DFT results

In3Ga2PSb4 (R3m) / MACE-MPA-0 (machine-learned potential) / Hill shear modulus: 20.38 GPa / Young's modulus (Voigt–Reuss–Hill average): 53.14 GPa / C11: 78.49 GPa / C12: 32.69 GPa / C13: 24.55 GPa / C33: 85.12 GPa
monoclinic Co₂PtNi₂ (C2/m, No. 12) / EAM (force field) / Hill shear modulus: 62.76 GPa / Young's modulus (Voigt–Reuss–Hill average): 170.0 GPa / isotropic Poisson ratio (VRH): 0.355 / longitudinal wave speed cL in a polycrystal: 4.732 km/s / aggregate shear-wave velocity VS: 2.246 km/s / Debye temperature from elastic constants: 333.4 K
Ta8Ag (I4/mmm) / PET-OMAD-S (machine-learned potential) / Hill shear modulus: 41.38 GPa / Young's modulus (Voigt–Reuss–Hill average): 115.4 GPa / C11: 213.3 GPa / C12: 161.9 GPa / C13: 167.8 GPa / C33: 215.5 GPa
orthorhombic Zr₃MoZn₂ (Cmmm, No. 65) / SevenNet-0 (machine-learned potential) / Hill shear modulus: 15.90 GPa / Young's modulus (Voigt–Reuss–Hill average): 45.44 GPa / maximum zone-centre vibrational frequency of the computational cell: 162.0 cm^-1 / isotropic Poisson ratio (VRH): 0.429 / longitudinal wave speed cL in a polycrystal: 4.163 km/s / aggregate shear-wave velocity VS: 1.467 km/s
Ni6CuAgSnPb11 (Pm) / SevenNet-0 (machine-learned potential) / Hill shear modulus: 17.94 GPa / Young's modulus (Voigt–Reuss–Hill average): 49.43 GPa / maximum zone-centre vibrational frequency of the computational cell: 170.6 cm^-1 / ΔH_mix relative to Ni₆Cu₂SnPb₁₁ (Pm) and Ni₆Ag₂SnPb₁₁ (Pm): 1.854 meV atom⁻¹ / isotropic Poisson ratio (VRH): 0.378 / longitudinal wave speed cL in a polycrystal: 2.927 km/s
V2IrC (P63/mmc) / PET-OMat-S (machine-learned potential) / Hill shear modulus: 139.1 GPa / Young's modulus (Voigt–Reuss–Hill average): 354.8 GPa / C11: 455.6 GPa / C12: 141.0 GPa / C13: 168.8 GPa / C33: 502.9 GPa
monoclinic Ga₆P₅As (C2, No. 5) / PET-OMAD-S (machine-learned potential) / Hill shear modulus: 43.80 GPa / Young's modulus (Voigt–Reuss–Hill average): 110.1 GPa / isotropic Poisson ratio (VRH): 0.256 / empirically estimated Vickers hardness: 6.614 GPa / longitudinal wave speed cL in a polycrystal: 5.529 km/s / aggregate shear-wave velocity VS: 3.165 km/s
MnPd2Au (P4/mmm) / PET-OMat-S (machine-learned potential) / Hill shear modulus: 54.59 GPa / Young's modulus (Voigt–Reuss–Hill average): 144.6 GPa / C11: 188.9 GPa / C12: 98.71 GPa / C13: 120.8 GPa / C33: 180.1 GPa